Calculated properties

1. Y2Pd5PtSi (yttrium palladium platinum silicide) (Cm): PET-MAD-S 1.6 (machine-learned potential) (remark: doubtful: the cell and its end members may not have kept one structure) ΔH_mix relative to Y2Pt6Si (R-3m) and Y2Pd6Si (R-3m) -9.812 meV/atom